First-principles data

compound; symmetry; case; functional; theoretical band-gap energy [eV]; experimental value
Sc2GeSb2Te7; P-3m1, No. 164; -; rev-vdW-DF2; 0.23; -
wurtzite AlN; -; (10-10) plane strained biaxially by -1.6%; revPBE; 4.32; unstrained AlN (adamantine, P63mc): band gap = 6.2 eV (300 K)